Calculated properties

Within optB88-vdW//rev-vdW-DF2, the dissociation of adsorbed Al(C₂H₅)Cl into adsorbed AlCl and C₂H₅ on the Al-terminated RuAl(100) surface (remark: this method puts whole depositions too far uphill) is found to have an energy change of the surface reaction, each species adsorbed on its own of 0.25 eV.

Within DFT-HSE06, ZrO₂:(La,Cl) in the polar Pca2₁ phase, 3.12% cation-site La and 1.56% anion-site Cl (σ = 0, Zr₃₁LaO₆₃Cl SQS (one configuration), monodomain, direction 1 = longest axis, direction 3 = +P defined from the fluorite structure) (remark: not checked against measurements) is found to have an elastic stiffness constant C44 of 86 GPa, an elastic stiffness constant C55 of 75 GPa and an elastic stiffness constant C66 of 112 GPa.

A C atom (bonded to 3 H and N; one of 3 alike) of intact adsorbed NMe3 on hydroxylated monoclinic HfO2(-111), with 2.3 terminal OH and 2.3 bridging OH per nm² (coverage 0.76 per nm²) was studied in PBEsol ΔSCF on r2SCAN+rVV10 geometries (remark: its lab check passed, but had no case like this), where its C 1s core-level binding energy (CLBE, from the surface's pre-adsorption vacuum level, aligned to one measured peak) equals 290.43 eV.

Within optB88-vdW//rev-vdW-DF2, CN on Mo(111) (A = 1.2 nm²) is found to have an average formation energy ΔE_form per adsorbed species at 0.8 adsorbates/nm², with gaseous CH₄, NH₃ and H₂ as references of 0.65 eV, an average formation energy ΔE_form per adsorbed species at 3.3 adsorbates/nm², with gaseous CH₄, NH₃ and H₂ as references of 0.51 eV, an average formation energy ΔE_form per adsorbed species at 5.8 adsorbates/nm², with gaseous CH₄, NH₃ and H₂ as references of 0.74 eV, an average formation energy ΔE_form per adsorbed species at 7.5 adsorbates/nm², with gaseous CH₄, NH₃ and H₂ as references of 0.84 eV and an average formation energy ΔE_form per adsorbed species at 9.2 adsorbates/nm², with gaseous CH₄, NH₃ and H₂ as references of 1.14 eV.